Simulation summary

Cr3 W1, thin (110)-oriented layer, t ≈ 8 Å, outermost Cr atoms replaced with Mo by HSE12 → work function 5.22 eV
AlB2-type ScZn$_{2}$ (11$\bar{2}$0) surface, film 8.6 angstroms in thickness by LDA → work function 4.37 eV